Computed values

[LAK on r²SCAN geometries] low-density amorphous InGaZnO4 (5.53 g/cm³), H atom (neighbours Zn at 1.75 Å (which has 4 O), In at 1.95 Å (5 O); nearest O at 2.62 and 2.65 Å) at interstitial H (charge -1; as H on metal; nearest metals Zn at 1.8 Å, In at 1.9 Å, Ga at 2.6 Å, Zn at 2.7 Å and Ga at 3.4 Å) (remark: such values missed their lab check, which had only other elements; a learned potential made the glass; usually not the lowest form at this charge): ²H quadrupole coupling C_Q (eQV_zz/h) = 0.062 MHz, asymmetry η_Q of the quadrupole coupling tensor = 0.12
[ωB97M-V/SMD//B3LYP-D4] third intermediate in the aqueous cleavage of the Si-O bond of SiF3-OSi(NH2)3 (a cluster model of silicon oxynitride) by F⁻, 3 further explicit waters, etchant at 1 mol/L, associative path; at this point: adduct: Si–O(leaving group) Wiberg bond index = 0.50, central Si atomic charge (IAO) = 1.95 e, net atomic charge of the leaving O from IAO population analysis = -1.01 e
[r²SCAN+rVV10//rev-vdW-DF2] the reaction CH2OH* → HCHO* + H* on Rh(111) (remark: not checked against measurements; the slab's lower magnetic state isn't used): Δ_rE for separately adsorbed species = -0.29 eV
[binary-encounter-Bethe (BEB) theory on Hartree-Fock orbitals with an ωB97M-V threshold] gaseous WF6(SMe2), name: (dimethyl sulfide)hexafluorotungsten (remark: not checked against measurements; Hartree-Fock's electronic state may differ from DFT's): Maxwellian electron-impact ionization rate coefficient at T_e = 2 eV = 1.2e-16 m³/s, Maxwellian electron-impact ionization rate coefficient at T_e = 3 eV = 1.2e-15 m³/s, Maxwellian electron-impact ionization rate coefficient at T_e = 5 eV = 1.1e-14 m³/s, Maxwellian electron-impact ionization rate coefficient at T_e = 10 eV = 7.6e-14 m³/s
[PBEsol on HSE06 geometries] a-Al2O3 on a-In3GaZn2O8, O vacancy with added N (charge 0; spin moment 1 μB; 5.3 Å into the amorphous Al2O3 from the interface; nearest its centre are N at 0.0 Å, Al at 1.9 Å and Al at 2.0 Å) in a stack (remark: atoms' shifts narrowly missed their lab check; one small model of the interface): defect-induced ΔE_B(O 1s) (initial state, one atom 2.8 Å from the defect center, lower of 2 distinct values there) = 0.03 eV, defect-induced initial-state O 1s binding-energy shift for one atom 2.8 Å from the defect center (higher-valued of 2 site types at that distance) = 0.10 eV, defect-induced ΔE_B(O 1s) (initial state, one atom 2.9 Å from the defect center, lower of 2 distinct values there) = -0.14 eV, defect-induced initial-state O 1s binding-energy shift for one atom 2.9 Å from the defect center (higher-valued of 2 site types at that distance) = 0.00 eV, defect-induced ΔE_B(O 1s) (initial state, one atom 3.0 Å from the defect center, lower of 2 distinct values there) = -0.10 eV, defect-induced initial-state O 1s binding-energy shift for one atom 3.0 Å from the defect center (higher-valued of 2 site types at that distance) = 0.01 eV
[HSE06 ΔSCF on r²SCAN geometries] amorphous oxide with a metal composition of In:Ga:Zn = 1:1:2, O atom (of a hydroxyl; neighbours Ga at 1.97 Å (which has 5 O), Zn at 2.10 Å (4 O), Zn at 2.21 Å (4 O); H at 0.971 Å; 0.97 Å from the defect) at interstitial H (charge +1; as a hydroxyl; nearest metals Ga at 2.3 Å, Zn at 2.4 Å, Zn at 2.5 Å, Zn at 2.6 Å and In at 3.1 Å) (remark: a learned potential made the glass; without the cell's charged background, about 0.2 eV higher per unit of positive charge): ΔE_B(O 1s) with respect to the pristine-film O average = 2.16 eV
[rev-vdW-DF2] Al(CH3CH(CH2)CH3)2(Me-amd) adsorbed on Al/Ir-terminated IrAl(110), Me-amd: N,N'-dimethylacetamidinate: change in zero-point vibrational energy (ZPVE) upon adsorption = 0.01 eV, adsorbate net charge from Bader charge analysis = 0.01 e, ΔWF on adsorption, 1.79 nm² per adsorbate = -0.86 eV, harmonic ν_max of the adsorbate = 3085 cm-1
[rev-vdW-DF2] the reaction CH3C(CH2)CHC(CH3)CH2O* → CH3C(CH)CHC(CH3)CH2O* + H* on Ru(0001): C–H distance in the transition state, breaking bond = 1.55 Å, absolute value of the transition-state imaginary frequency, frozen slab = 850 cm-1, q_ads(TS), net Bader charge = -1.04 e, zero-point energy correction to the forward activation energy = -0.13 eV